Calculated properties

HfO2:(Mg,Ta) in the polar Pca2₁ phase, on 3.12% and 6.25% of cation sites respectively (stress-free, one quasi-random Hf29Ta2MgO64 cell) was studied in HSE (remark: not checked against measurements), where its a-axis lattice parameter equals 5.239 Å, its lattice parameter b equals 5.020 Å and its unit-cell parameter c equals 5.052 Å.